compound, theory, strain and steric energy [eV per dimer], ionisation potential [eV]
H2N–Si–Si–H dimer under −1% strain, DFT (PBE), 0.06, 4.02